Simulation summary

- bct Sn [I4/mmm]: GGA-PBE average DOS within approximately ±0.2 eV of the Fermi level 0.551 states/eV per atom, average Fermi velocity 14.87 10⁵ m/s, isotropic shear modulus μ (Hill approximation) 11.55 GPa, Young's modulus (Voigt–Reuss–Hill average) 32.02 GPa, elastic tensor component C11 51.75 GPa, elastic tensor component C12 39.94 GPa; vs expt.: Sn (I41/amd): Young's modulus 55 GPa (polycrystal, rolled); Sn (β (tetragonal), I41/amd): shear modulus 20.6 GPa
- Mg3Cu3As4 [P-43m], +3% biaxial strain in the (001) plane: revPBE+D3(BJ) average DOS within approximately ±0.2 eV of the Fermi level 0.515 states/eV per atom
- HfCrCN [P3m1]: rSCAN average DOS within approximately ±0.2 eV of the Fermi level 0.393 states/eV per atom, average Fermi velocity 3.173 10⁵ m/s
- YCo3B2 [P6/mmm]: WC average DOS within approximately ±0.2 eV of the Fermi level 0.550 states/eV per atom
- TiSSe [P-3m1], -2% uniaxial strain along [1-100]: PBE+D3(BJ) average DOS within approximately ±0.2 eV of the Fermi level 0.282 states/eV per atom, total energy per atom referenced to zero strain 3.243 meV/atom, σ (uniaxial, tension positive) -2.510 GPa
- Tl2Ga2SbBi3 [Pm], -2.4% biaxial strain in the (001) plane: WC average DOS within approximately ±0.2 eV of the Fermi level 0.483 states/eV per atom
- TaW3CN3 [P3m1]: r²SCAN average DOS within approximately ±0.2 eV of the Fermi level 0.365 states/eV per atom
- TaNbS8 [P422]: GGA-PBE average DOS within approximately ±0.2 eV of the Fermi level 0.245 states/eV per atom
- Ni2GeSi [Pmn2_1], +2% biaxial strain in the (010) plane: optB88-vdW average DOS within approximately ±0.2 eV of the Fermi level 0.334 states/eV per atom
- Hf2ZrWC4 [C2/m], -0.5% biaxial strain in the (100) plane: GGA-PBE average DOS within approximately ±0.2 eV of the Fermi level 0.293 states/eV per atom, total energy per atom referenced to zero strain 1.007 meV/atom, mean in-plane normal stress in the tension-positive convention -2.828 GPa
- Y2CuO4 [I4/mmm], at 6 GPa: DFT-LDA (remark: doubtful) average DOS within approximately ±0.2 eV of the Fermi level 0.097 states/eV per atom
- MnP [Pnma]: GGA-PBEsol (remark: doubtful: the cells may be in different spin or electronic states, so their differences needn't come from the stated change) average DOS within approximately ±0.2 eV of the Fermi level 1.070 states/eV per atom